Ba6Ni5O15 (space group R32), point defect Ga_Ni (site 2 of 3), substitution level 1/5; PBEsol; net spin moment of the cell: 1 μB; largest spin moment on one atom: 0.287 μB
CsHgTlCl6 (space group P312), Pb substituting for Tl, 1 in 6; r2SCAN+rVV10; net spin moment of the cell: 1 μB; largest spin moment on one atom: 0.215 μB
InSbCl6 (space group P312), neutral point defect Sb_i, cell size N_atoms = 24; mBEEF (remark: doubtful); net spin moment of the cell: 0.333 μB; largest spin moment on one atom: 0.062 μB
trigonal LuH3, neutral point defect V_H (next to 6 H and 3 Lu), cell size N_atoms = 24; PBEsol (remark: doubtful); net spin moment of the cell: 0.969 μB
Cu2ZnSiS4 (space group Pmn21), point defect I_S (site 1 of 3), 6.25% I doping; r2SCAN+D3(BJ)-ATM; net spin moment of the cell: 1 μB; largest spin moment on one atom: 0.209 μB
ordered Zr0.25Ti0.75O2 (space group P-4m2), neutral point defect Ti_i, cell size N_atoms = 48; r²SCAN (remark: doubtful: the moment doesn't fit the electron count, so bands are partly filled on this k-mesh); net spin moment of the cell: 1.333 μB; largest spin moment on one atom: 0.266 μB
In7NAs6 (space group R3m), neutral point defect V_In (site 1 of 7), cell size N_atoms = 42; r2SCAN+D3(BJ) (remark: doubtful); net spin moment of the cell: 1.007 μB
GdCuO2 (space group P63/mmc), point defect Eu_Gd, substitution level 1/8; PBEsol; net spin moment of the cell: 55 μB; largest spin moment on one atom: 6.776 μB
c-Zr3N4 (space group I-43d), point defect Gd_Zr, substitution level 1/12; r²SCAN (remark: doubtful); net spin moment of the cell: 6.889 μB; largest spin moment on one atom: 6.736 μB
In2Al5Sb7 (space group Imm2), neutral point defect V_Sb (site 1 of 4), cell size N_atoms = 28; rMS-RPBEl (remark: doubtful); net spin moment of the cell: 0.332 μB; largest spin moment on one atom: 0.042 μB
GeSb2Te4 (space group R3m), point defect Pd_Ge, substitution level 1/7; PBEsol; net spin moment of the cell: 0.001 μB; largest spin moment on one atom: 0.000 μB
In2Ga4P5As (space group P3m1), point defect Pb_Ga (site 2 of 4), 6.25% Pb doping; EV93 (remark: doubtful: the moment doesn't fit the electron count, so bands are partly filled on this k-mesh); net spin moment of the cell: 0.760 μB; largest spin moment on one atom: 0.093 μB
Cr9Li2Si16 (space group P1), near pair; PBEsol (remark: doubtful: the moment doesn't fit the electron count, so bands are partly filled on this k-mesh); net spin moment of the cell: 3.873 μB; largest spin moment on one atom: 0.642 μB
In2Ga2P3As (space group P3m1), neutral In-on-P antisite (site 5 of 6), 48-atom cell; WC (remark: doubtful); net spin moment of the cell: 0.111 μB; largest spin moment on one atom: 0.009 μB
γ-WO3, point defect Sn_W (site 1 of 2), substitution level 1/8; r²SCAN (remark: doubtful: the k-mesh, or the interpolation on it, may be too coarse); net spin moment of the cell: 2 μB; largest spin moment on one atom: 0.209 μB
Na2YScSe4 (space group P2/m), neutral Sc vacancy, 32-atom cell; DD-RSH-CAM (remark: doubtful); net spin moment of the cell: 3 μB
AlTiNbO6 (space group Cc), point defect Ge_Al, substitution level 1/4; BEEF-vdW; net spin moment of the cell: 1 μB; largest spin moment on one atom: 0.630 μB
ZrBr2I2 (space group P-1), point defect Ta_Zr, substitution level 1/6; r2SCAN+rVV10; net spin moment of the cell: 1 μB; largest spin moment on one atom: 0.633 μB
GaAl5P6 (space group R3), neutral point defect V_Ga, cell size N_atoms = 48; LDA (remark: doubtful: the moment doesn't fit the electron count, so bands are partly filled on this k-mesh); net spin moment of the cell: 2.579 μB; largest spin moment on one atom: 0.539 μB
Hf3TiO8 (space group P-43m), F substituting for O (3-fold site), 1 in 16; r²SCAN; net spin moment of the cell: 1 μB; largest spin moment on one atom: 0.478 μB
AgSe2NbO7 (space group Cmcm), point defect Sb_Se, substitution level 1/8; rVV10; net spin moment of the cell: 1 μB; largest spin moment on one atom: 0.226 μB
Mg3ZnO4 (space group P-43m), Cu substituting for Zn, 1 in 4; LDA+U; net spin moment of the cell: 1 μB; largest spin moment on one atom: 0.546 μB
FrKCl2 (space group R-3m), neutral point defect V_Cl, cell size N_atoms = 28; mTASK; net spin moment of the cell: 1 μB; largest spin moment on one atom: 0.019 μB
Y3AlC (space group Pm-3m), Hg substituting for Al, 1 in 8; r²SCAN (remark: doubtful); net spin moment of the cell: 0.455 μB; largest spin moment on one atom: 0.100 μB
ZnAl2O4 spinel (space group Fd-3m), point defect Ir_Zn, substitution level 1/8; r2SCAN+D3(BJ)-ATM; net spin moment of the cell: 3 μB; largest spin moment on one atom: 1.756 μB
Zn3Mo2O9 (space group P21/m), point defect Pb_Mo (site 2 of 2), substitution level 1/4; LDA (remark: doubtful: the moment doesn't fit the electron count, so bands are partly filled on this k-mesh); net spin moment of the cell: 1.136 μB; largest spin moment on one atom: 0.540 μB
Ga2AlN3 (space group P3m1), point defect C_N (site 2 of 6), 16.7% C doping; r²SCAN (remark: doubtful); net spin moment of the cell: 0.235 μB; largest spin moment on one atom: 0.115 μB
RbP2H3O6 (space group P-1), point defect Se_P (site 2 of 2), substitution level 1/4; PBEsol+D3(BJ); net spin moment of the cell: 1 μB; largest spin moment on one atom: 0.205 μB
cubic perovskite TlMnCl3, neutral point defect V_Tl, cell size N_atoms = 30; r²SCAN (remark: doubtful); net spin moment of the cell: 0.007 μB; largest spin moment on one atom: 4.462 μB
Ga2Al2P3As (space group P1), neutral point defect Ga_P (site 6 of 6), cell size N_atoms = 32; LDA (remark: doubtful: the moment doesn't fit the electron count, so bands are partly filled on this k-mesh); net spin moment of the cell: 0.938 μB; largest spin moment on one atom: 0.249 μB
half-Heusler TaCoSn, point defect Mo_Ta, substitution level 1/8; PBEsol (remark: doubtful); net spin moment of the cell: 0.103 μB; largest spin moment on one atom: 0.010 μB
MnGa2S3Te (space group P1), neutral point defect V_Ga (site 1 of 2), cell size N_atoms = 35; r²SCAN; net spin moment of the cell: 24 μB; largest spin moment on one atom: 4.382 μB